DFT results

| Crystal | Space group | Functional | ΔH$_f$ [eV/atom] |
|---|---|---|---|
| Cs$_2$BiGaBr$_6$ | No. 225 | r2SCAN+rVV10 | -1.31 |